First-principles data

We ran DFT-r2SCAN on thortveitite-type indium germanate and found that its CBM In(s) fraction is 50.0 %.